DFT results

[In(NO3)2(H2O)4]+ (solvent: water), octahedral, singlet, ligand bound by 2 O; ligand, in any protonation state: nitrate
functional: B3LYP-D4/C-PCM with no outer waters
shortest bond length from In to the ligand's O: 2.183 Å
longest bond length from In to the ligand's O: 2.191 Å
shortest bond length from In to water: 2.205 Å
longest bond length from In to water: 2.211 Å

aqueous [In(SO3)(H2O)5]⁺, pentagonal bipyramidal, singlet, ligand bound by 2 O; ligand, in any protonation state: sulfite
functional: B3LYP-D4/C-PCM with no outer waters
shortest bond length from In to the ligand's O: 2.249 Å
longest bond length from In to the ligand's O: 2.263 Å
shortest bond length from In to water: 2.219 Å
longest bond length from In to water: 2.301 Å